Simulation summary

Compound & Symmetry & Method & Result \\
\hline
SrHfSiO$_5$ & C2/c, no. 15 & PBEsol, at 300 K with vibrations & V(300 K) from PBEsol including phonons 13.35 Å3/atom \\
Ba$_2$CrO$_4$ & Pnma, no. 62 & r²SCAN & density 5.48 g/cm³; decomposition energy (negative if stable) -25 meV per atom; cohesive energy E$_c$ 5.49 eV per atom \\
ordered Rb$_{0.2}$Li$_{0.8}$Br & P2$_{1}$ & PBE & density 2.88 g/cm³; decomposition energy (negative if stable) 19 meV per atom; cohesive energy E$_c$ 3.00 eV per atom \\
Bi4Co3MnO12 & P1 & r²SCAN & magnetization M 0.00 μB/atom \\